Crystal	Space group	Case	Method	Remark	Formation energy [eV]
Zr3InN	Cmcm, #63	neutral Zr monovacancy (15-fold site), 30-atom host supercell, chemical potentials taken from the elemental phases	PET-OMat-S (machine-learned potential)	-	2.84
Sr5Au2Ga	Fmmm, #69	neutral Sr monovacancy (4-fold site), 32-atom host supercell, chemical potentials taken from the elemental phases	r2SCAN	-	0.59
Sr2Pd4P3Sb	P-4m2, #115	neutral Sb interstitial, 30-atom host supercell, chemical potentials taken from the elemental phases	PBEsol	-	1.03
GaAl3Sb4	Pm, #6	neutral Al monovacancy (site 1 of 3), 32-atom host supercell, chemical potentials taken from the elemental phases	r2SCAN	-	2.98
Co5Pd3	I4/mmm, #139	neutral Pd monovacancy (next to 10 Co and 2 Pd), supercell size: 32 atoms, chemical potential limit: Pd-rich	r2SCAN	-	1.62
Ti4TaNb3C8	C2/m	neutral Ti vacancy (site 1 of 2), 48-atom cell, from the pure elements	r2SCAN	-	6.61
TiCoAl	I4mm, #107	neutral Al monovacancy, 27-atom host supercell, chemical potentials taken from the elemental phases	r2SCAN+rVV10	-	3.07
Zr2TiSe6	-	neutral Ti-on-Zr antisite in a sheet, 36-atom host supercell, chemical potentials taken from the elemental phases	HSE06	doubtful: it includes the strain energy of another functional's geometry	0.90
Hf4CuGa	P4/mcc, #124	neutral Hf monovacancy, 24-atom host supercell, chemical potentials taken from the elemental phases	rev-vdW-DF2	doubtful: it includes the strain energy of another functional's geometry	2.82
BaMoO3	P63/mmc, #194	neutral O monovacancy (site 1 of 2), 40-atom host supercell, chemical potentials taken from the elemental phases	PBEsol	-	5.74
Ag7Al	C2/m, #12	neutral Ag monovacancy (next to 12 Ag), supercell size: 32 atoms, chemical potential limit: Ag-rich	r2SCAN	-	0.86
RbKPb2As2	P3m1, #156	neutral As monovacancy (site 1 of 2), 24-atom host supercell, chemical potentials taken from the elemental phases	r2SCAN	-	1.65